Computed values

HSE03 run on cubic Cr3Au (Pm-3n, No. 223), at the lattice parameters of V3Au finished: computed bandgap = 0.00 eV
HSE06 run on tetragonal HfCuGeSi (P4/nmm, No. 129) (remark: doubtful: it includes the strain energy of another functional's geometry) finished: formation energy from the elements = -0.46 eV atom⁻¹
HSE06+D3(BJ) run on triclinic C6H14N4O4Te2 (P-1, No. 2) finished: computed smallest direct gap = 2.700 eV
r²SCAN+D3(BJ) run on monoclinic C5H4Br2OS2 (C2/c, No. 15), at 4 GPa finished: computed smallest direct gap = 2.297 eV